DFT results

At the r2SCAN on PBEsol geometries level, randomly distributed Re_W substitutional defects in W [Im-3m] (25.0 per 100 lattice sites) shows a rough proportion of the projected density of states (PDOS) at the Fermi energy due to tungsten of 68 % and a rough proportion of the projected density of states (PDOS) at the Fermi energy due to rhenium of 32 %.
According to r2SCAN on PBEsol geometries, randomly distributed P_Al substitutional defects in Al₃Sc [Pm-3m] (12.0 per 100 lattice sites, or 16% of the Al sites) has a rough proportion of the projected density of states (PDOS) at the Fermi energy due to scandium of 59 %, a rough proportion of the projected density of states (PDOS) at the Fermi energy due to aluminum of 30 % and a rough proportion of the projected density of states (PDOS) at the Fermi energy due to phosphorus of 11 %.
According to r2SCAN on PBEsol geometries, randomly distributed Mo_Al substitutional defects in Al₂Cu [I4/mcm] (6.2 per 100 lattice sites, or 9% of the Al sites) has a rough proportion of the projected density of states (PDOS) at the Fermi energy due to copper of 38 %, a rough proportion of the projected density of states (PDOS) at the Fermi energy due to aluminum of 24 % and a rough proportion of the projected density of states (PDOS) at the Fermi energy due to molybdenum of 38 %.